DFT results

According to r2SCAN+rVV10, Ba2Sr3CaMg2Si4O16 (P3m1, no. 156) has a flatness of the Wulff construction of 1 and an area-averaged γ of the equilibrium crystal shape (ECS) of 1.33 J/m². According to r²SCAN, Li2ZnGeS4 (Pc, no. 7) has a net spin moment of 0.00 Bohr magnetons per atom. According to r²SCAN, Pt17Ge9 (102) (Amm2, no. 38) has a γ_surf of 1.26 J/m². According to r²SCAN, Na8CdSb2O10 (P-1) has a ρ of 4.53 g/cm^3, an E_hull (compound itself excluded from the hull) of 17 meV per atom and a cohesive energy of 3.76 eV/atom. At the r²SCAN level, Ba2Sr4Hf3O10S2 (I4/mmm, no. 139) shows a cell volume per atom of 17.2 Å3/atom. At the r2SCAN+rVV10 level, Pb2LuTaO6 (lead lutetium tantalate) (Pnma, no. 62) shows a net spin moment of 0.00 Bohr magnetons per atom. According to r²SCAN, BaSc3Ru2Ge (I4/mmm) has a modulus of rigidity of 22 GPa and an E of 51 GPa. According to HSE06, Ga7BN8 (Pmm2, no. 25) (no spin) has a theoretical energy gap of 3.24 eV. At the r²SCAN level, ZrCoAs (Pnma, no. 62) shows a cell volume per atom of 15.1 Å3/atom. At the band alignment in G0W0 (on r2SCAN's bands) level, CsMgScSe2S (100) (P2/m, no. 10) (remark: about 1.9 eV more on a face of like energy) shows a G0W0 ionization potential of the most stable surface of 4.11 eV and a G0W0 electron affinity of 1.40 eV. According to r²SCAN, the (20-1) surface of GdYGaHf3N3 (C2/m) has a work function of 3.64 eV. According to r²SCAN, RhPdP (100) (Pnma, no. 62) has a γ_surf of 1.51 J/m².